DFT results

zinc-blende InP, S–C complex (S_P–C_P), defect charge of 0
functional: r2SCAN
remark: such values missed their lab check, which had only other elements; one k-point can split like atoms by about 0.3 eV
initial-state In 3d core-level shift ΔEB with respect to the perfect crystal for the atom at 1.4 Å from the defect centre: 0.14 eV
initial-state contribution to the In 3d XPS binding-energy shift from the pristine crystal, averaged over 2 atoms 3.0 Å from the defect centre: -0.24 eV
initial-state contribution to the In 3d XPS binding-energy shift from the pristine crystal, averaged over 2 atoms 3.4 Å from the defect centre: 0.39 eV
initial-state contribution to the P 2p XPS binding-energy shift from the pristine crystal, averaged over 4 atoms 3.5 Å from the defect centre: 0.00 eV
initial-state In 3d core-level shift ΔEB with respect to the perfect crystal for the atom at 4.1 Å from the defect centre: -0.24 eV
initial-state In 3d core-level shift ΔEB with respect to the perfect crystal for the atom at 4.5 Å from the defect centre: 0.47 eV

tetragonal GeO2, Nb substituting for Ge, ground-state configuration in each charge state
functional: DD-r2SCAN
remark: not checked against measurements
relaxation volume in charge state 0: 8.2 Å^3

tetragonal rutile SnO2, Ca substituting for Sn, charge 0, spin 1, about C2v symmetry, nucleus: Ca with 6 O at 2.17 to 2.38 Å, part of the defect, 2.38 Å from the atom with the most spin
functional: DD-PBE0 on HSE06 geometries
remark: the isotropic part lacks core polarization
isotropic hyperfine coupling constant a_iso of ⁴³Ca: 2.31 MHz
anisotropic ⁴³Ca hyperfine constant b (A∥ = a + 2b): 0.08 MHz

(Sr, Zr)-codoped w-GaN with Sr on 12.5% and Zr on 12.5% of cation sites, unstressed, one Ga36Sr6Zr6N48 SQS, uniform polarity inversion across the flat-layer hexagonal state
functional: PBEsol
remark: the same calculation in r2SCAN+rVV10 missed its lab check; real films switch at far lower fields
intrinsic coercive field from the maximum slope of the switching path, forward: 26.5 MV/cm
backward-switching intrinsic Ec, from the steepest gradient of the energy–polarization path: 26.2 MV/cm

H2O* → OH* + H* on the Al-terminated D0₂₃ ZrAl3(110) surface
functional: rev-vdW-DF2
remark: this method missed its lab check
forward activation barrier from the adsorbed reactant: 0.42 eV
Ea,app (from the gas-phase reactant): -0.17 eV

sapphire (Al2O3), H–Ca complex (H_i–Ca_Al), defect charge of 0
functional: r2SCAN
Bader charge of one O atom 0.9 Å from the defect center: -1.54 e
mean Bader charge on 2 Al atoms at 2.0 Å from the defect centre: 2.50 e
Bader charge of one O atom 2.0 Å from the defect center: -1.64 e
Bader charge of one O atom 2.3 Å from the defect center: -1.62 e
Bader charge of one O atom 2.4 Å from the defect center: -1.64 e
Bader charge of one O atom 2.6 Å from the defect center: -1.67 e

Mn occupying the Ru sublattice at the Σ9 (221)[1-10] symmetric tilt boundary of CsCl-structured RuAl, 3.75 solute atoms/nm²
functional: LDA
magnetic moment of the Mn solute: 2.98 Bohr magnetons

TiSi2 (space group #63), C49 (a < c < b), tension along [001] with the remaining stresses relaxed
functional: r2SCAN
remark: not checked against measurements; in r2SCAN an instability sets in before the peak
critical engineering strain εc at peak tensile stress: 20 %

C-doped monoclinic Hf0.5Zr0.5O2 (P21/c) with C on 1.56% of anion sites and charge-compensating vacancies on 1.56% of O sites, zero external stress, random alloy modelled by one Hf16Zr16CO62 SQS
functional: r2SCAN+rVV10
one third of the trace of the static dielectric tensor at fixed strain: 18.4
lowest eigenvalue of the clamped static dielectric tensor: 15.6
intermediate principal low-frequency dielectric constant at constant strain, ionic plus electronic: 19.3
highest principal component of the static clamped-strain permittivity: 20.4

β-Si3N4 (space group #176), Ti–C complex (Ti_Si–C_Si), M_tot = 1 μ_B at q = +1, M_tot = 0 μ_B at q = 0, metastable state at q = +1
functional: HISS
mass-weighted displacement ΔQ between charge states +1 and 0: 1.26 amu^½ Å
peak atomic displacement for the +1/0 charge-state pair: 0.11 angstrom

solid Os(C10H22N2)O2 (C10H22N2 has SMILES CC(C)(C)[N-]CC[N-]C(C)(C)C), molecular crystal, space group Pbcn, 4 formula units per primitive cell
functional: r2SCAN-D4//rev-vdW-DF2
remark: the same calculation in rev-vdW-DF2 missed its lab check on differences between like compounds
electronic sublimation energy (no vibrational corrections): 110.8 kJ mol⁻¹
heat of sublimation at 298 K: 106.0 kJ mol⁻¹
DFT-D4 dispersion term in the electronic sublimation energy: 63.4 kJ mol⁻¹

Al(CH3)3 on Al/Sc-terminated Al3Sc(111) in the presence of preadsorbed bromine (7.7 × 10¹⁴ atoms/cm²), slab area 1.16 × 10⁻¹⁴ cm² per cell
functional: rev-vdW-DF2
remark: this method missed its lab check on clean surfaces; it binds differently on the clean surface
adsorption energy penalty vs. the clean surface (positive = weaker binding): 0.61 eV

N diffusion into the Co/Si-terminated CoSi(100) surface, 1.3 nitrogen atoms nm⁻², surface to subsurface (depth ≤ 2.15 Å), most stable site in each region
functional: rev-vdW-DF2 + harmonic transition-state theory
remark: not checked against measurements
log10 of the rate coefficient in 1/s at 200 °C: -9.8
log10 of the rate coefficient in 1/s at 300 °C: -5.9
log10 of the rate coefficient in 1/s at 400 °C: -3.1

Ruddlesden-Popper Sr4Zr3O10, (001) film at -2% biaxial strain, space group P21/c
functional: r2SCAN+rVV10
remark: not checked against measurements; the Ruddlesden-Popper cell can't hold tilts that may lower it
average Sr–ligand bond length: 2.624 angstrom
shortest bond distance involving strontium: 2.454 angstrom
CN_eff(Sr): 6.9
maximum atomic displacement of Sr relative to its ideal position: 0.17 angstrom
average Zr–ligand bond length: 2.082 angstrom
shortest bond distance involving zirconium: 2.058 angstrom

non-crystalline In–Ga–Zn oxide with [In]:[Ga]:[Zn] = 1:1:2, In atom (bonded to 5 O; 3.91 Å from the defect) at interstitial H (charge -1; as H on metal; nearest metals Zn at 1.8 Å, Zn at 1.8 Å, Zn at 2.5 Å, Zn at 2.7 Å and In at 3.0 Å)
functional: LAK on r2SCAN geometries
remark: such values missed their lab check, which had only other elements; a learned potential made the glass; usually not the lowest form at this charge
¹¹⁵In C_Q: 252 MHz

4H-SiC (space group #186), native C interstitial complexed with vanadium substituting for Si, 4H polytype, charge +1, C3v symmetry, atom: the defect's C, with 1 C and 1 V as neighbours
functional: r2SCAN
remark: the ground state's spin is unsure
highest local vibrational mode (LVM) frequency with only this atom allowed to move: 1309 cm⁻¹
middle principal Einstein frequency of the atom with the rest of the lattice held fixed: 429 cm⁻¹
ν̃_E (softest axis, all other atoms fixed): 427 cm⁻¹

intermediate of the gas-phase silylation Cu(dmap)2 + SiH2Cl2 → Cu(SiHCl2)(dmap) + Hdmap, doublet, whose only reacting bonds are the old Cu-O and the new H-O; Hdmap: 1-dimethylamino-2-propanol, dmap: 1-dimethylamino-2-propoxide
functional: ωB97M-V//ωB97X-D3(BJ)
remark: not checked against measurements
298 K enthalpy referenced to the isolated reactants: 36.1 kJ mol⁻¹

a free-standing (100) film of 6 cation layers cut from antipolar orthorhombic (Pbca) Hf0.5Zr0.5O2, indexed on a 10.0 × 5.2 × 5.1 Å cell, Hf and Zr in alternate planes, with 1 HCl taken up on each face per 27 Å² cell
functional: LDA on r2SCAN+rVV10 geometries
remark: not checked against measurements
surface energy (mean of both faces, relative to the crystal and free HCl at 0 K): 0.6 J/m²
energy above the monoclinic bulk (space group P21/c), with HCl referenced to the free molecule at 0 K: 204.8 meV per cation
E(parent bulk) − E(monoclinic P21/c bulk): 26.8 meV per cation

O vacancy decorated with NH near the interface of amorphous La2O3 on amorphous SiO2, z = 0.5 Å into amorphous La2O3, with z = 0 at interface 1
functional: HSE06
remark: one site in one model; the passivant doesn't stay bonded at the defect; its depth differs with its charge
integrated spin density in charge state +5: 1 Bohr magnetons
maximum on-site spin moment from Hirshfeld partitioning, on N, charge state +5: 0.53 Bohr magnetons

an extra B atom in amorphous Ti42Si8N50, in one cell, at the most stable site, with nearby atoms N 1.50, N 1.50, Si 2.10, Ti 2.40, Ti 2.81, Ti 2.96, Ti 2.97 Å away, without zero-point energy
functional: r2SCAN
remark: not checked against measurements; the glass itself settled at a site, which makes this unsure; a cell of the glass isn't fully settled; a learned potential made the glass
Es at the most stable site per atom (α-rhombohedral B reference): -0.91 eV

V_Ga near the interface of pseudomorphic Al0.5Ga0.5N on GaN(0001), 6.2-Å depth in GaN relative to interface 1, (0001) (Ga-polar) GaN face adjoining Al0.5Ga0.5N, bonded to 4 N atoms
functional: HSE06
remark: one site in one model
integrated spin density in charge state 0: 3 Bohr magnetons
shortest N···N separation across the vacancy, charge state 0: 3.43 angstrom
maximum on-site spin moment from Hirshfeld partitioning, on N, charge state 0: 0.71 Bohr magnetons

pristine Co(0001), surface Co atom (bonded to 9 Co, and to Cl and Ta of the adsorbate; 0.1 Å above the adsorbate-free surface's top heavy atom) beside the adsorbed product of the step TaCl5 → TaCl4* + Cl*, surface coverage 1.19 nm⁻²
functional: r2SCAN ΔSCF on r2SCAN+rVV10 geometries
remark: its lab check passed, but had no case like this; the product may have lower forms; about the mean of a spin-split line
Co 2p3/2 relative binding energy (substrate line set to zero): -0.12 eV
initial-state Co 2p3/2 chemical shift referenced to the substrate signal: -0.13 eV
core-hole screening contribution to the Co 2p3/2 BE shift relative to the substrate signal: 0.01 eV

the gas-phase oxidative addition CoCl2 + CH4 → CoH(CH3)Cl2
functional: PW6B95-D3(BJ)//ωB97X-D3(BJ)
remark: the same calculation in ωB97M-V missed its lab check on activation energies
Δ‡H at 298 K (doublet PES, referenced to separated reactants): 225.2 kJ mol⁻¹

aqueous cleavage of the Si-O bond of Si(OSiH3)2(O⁻)-OSiH3 (a cluster model of SiO2 in an alkali) by HF with H3O⁺, 1 M pre-complexed etchant, +3 explicit H2O, associative route
functional: PBE0-D3(BJ)/SMD//B3LYP-D4
remark: this method missed its lab check
Gibbs free energy of association of the separated reactants into the reactant complex at 25 °C: -74.5 kJ mol⁻¹
relative Gibbs energy of TS1 (Si-F bond forming and H transfer, 25 °C, separated reactants taken as zero): -26.4 kJ mol⁻¹
ΔG(INT1, adduct) at 25 °C relative to separated reactants: -44.3 kJ mol⁻¹
Gibbs free energy of the second intermediate (adduct) relative to the separated reactants at 25 °C: -39.1 kJ mol⁻¹
G_rel of the product complex (25 °C, reference: infinitely separated reactants): -70.0 kJ mol⁻¹